SevenNet-0 (machine-learned potential) predicts that Hf2ZrTiN4 in R3m has a lowest q = 0 optical phonon frequency ν_opt (minus sign if imaginary) of 80.88 cm-1. DFT-PBE predicts that Ta2CN in P-6m2 (under uniaxial strain of +2.4% in the [0001] direction, other dimensions fixed) has a lowest q = 0 optical phonon frequency ν_opt (minus sign if imaginary) of 119.6 cm-1. PET-MAD-S 1.6 (machine-learned potential) gives CoAgZn2 in P4/mmm (-0.5% biaxial strain in the (001) plane) a lowest q = 0 optical phonon frequency ν_opt (minus sign if imaginary) of 90.18 cm-1. PBE+U gives PbCaTi2O6 in I-42m a lowest q = 0 optical phonon frequency ν_opt (minus sign if imaginary) of -69.08 cm-1. DFT-PBE gives Pb2ZrHfO6 in P4mm (at the lattice parameters of Pb2ZrTiO6) a lowest q = 0 optical phonon frequency ν_opt (minus sign if imaginary) of 14.01 cm-1, an ε∞ (isotropic average) of 5.941, an orientationally averaged refractive index in the long-wavelength limit of 2.438 and a ne − no of -0.094. DFT (LDA) predicts that MgCuP in Pnma (+2% biaxial strain in the (100) plane) has a lowest q = 0 optical phonon frequency ν_opt (minus sign if imaginary) of 77.10 cm-1. PBE+D3(BJ) predicts that In2SeS in P-3m1 (-4.5% biaxial strain in the (0001) plane) has a lowest q = 0 optical phonon frequency ν_opt (minus sign if imaginary) of 15.43 cm-1. DFT (LDA) gives 2H-WSe2 in P63/mmc a lowest q = 0 optical phonon frequency ν_opt (minus sign if imaginary) of 25.67 cm-1. CHGNet 0.3.0 (machine-learned potential) gives tantalum(IV) carbide in P6_3/mmc a lowest q = 0 optical phonon frequency ν_opt (minus sign if imaginary) of 81.10 cm-1. DFT-PBEsol gives boron nitride in F-43m (-3% [111] uniaxial strain) a lowest q = 0 optical phonon frequency ν_opt (minus sign if imaginary) of 1056 cm-1. PET-OMat-S (machine-learned potential) gives Fe4PtNi2 in R-3m a lowest q = 0 optical phonon frequency ν_opt (minus sign if imaginary) of 88.68 cm-1. MACE-MPA-0 (machine-learned potential) predicts that Ta2Nb3C2N3 in Amm2 has a lowest q = 0 optical phonon frequency ν_opt (minus sign if imaginary) of 60.74 cm-1. DFT-PBEsol gives FeSeS in Pmn21 a lowest q = 0 optical phonon frequency ν_opt (minus sign if imaginary) of 164.2 cm-1. DFT-r2SCAN predicts that ScGaO3 in Cm (on the lattice of ScAlO3) has a lowest q = 0 optical phonon frequency ν_opt (minus sign if imaginary) of 66.02 cm-1, an ε∞ (isotropic average) of 4.129 and an orientationally averaged refractive index in the long-wavelength limit of 2.032. PET-OMat-S (machine-learned potential) predicts that TiTaVN3 in Imm2 has a lowest q = 0 optical phonon frequency ν_opt (minus sign if imaginary) of -103.1 cm-1. MACE-MPA-0 (machine-learned potential) predicts that an ultrathin sheet of GaSbSeTe2 (at the lattice parameters of InSbSeTe2) has a lowest q = 0 optical phonon frequency ν_opt (minus sign if imaginary) of -56.26 cm-1. DFT-PBE predicts that an ultrathin sheet of cadmium dichloride (uniaxial ΔL/L0 = +1% along the in-plane direction orthogonal to a shortest lattice vector) has a lowest q = 0 optical phonon frequency ν_opt (minus sign if imaginary) of 113.4 cm-1. DFT-PBEsol predicts that Ge3Si5 in Amm2 (+1.5% biaxial strain in the (001) plane) has a lowest q = 0 optical phonon frequency ν_opt (minus sign if imaginary) of 77.67 cm-1. PET-OMat-S (machine-learned potential) gives RbMgNdHg in F-43m (remark: not the ground state) a lowest q = 0 optical phonon frequency ν_opt (minus sign if imaginary) of 41.72 cm-1. DFT-PBEsol predicts that sodium monoxide in Pn-3m (at the lattice parameters of Ag2O) has a lowest q = 0 optical phonon frequency ν_opt (minus sign if imaginary) of -150.6 cm-1. GFN1-xTB (tight binding) predicts that Ga2PAs in Pmn2_1 ((001)-plane biaxial strain: -1%) has a lowest q = 0 optical phonon frequency ν_opt (minus sign if imaginary) of 60.93 cm-1. DFT-PBE predicts that cubic PbTiO3 in Pm-3m (at 5 GPa) has a lowest q = 0 optical phonon frequency ν_opt (minus sign if imaginary) of -146.1 cm-1. MACE-MPA-0 (machine-learned potential) predicts that PbTi2SnO6 in P4mm (remark: doubtful: it relaxed to a cell whose proportions differ from the given one's by over 8%) has a lowest q = 0 optical phonon frequency ν_opt (minus sign if imaginary) of 70.52 cm-1. CHGNet 0.3.0 (machine-learned potential) predicts that GaNbO2Se2 in Cmmm has a lowest q = 0 optical phonon frequency ν_opt (minus sign if imaginary) of -167.9 cm-1.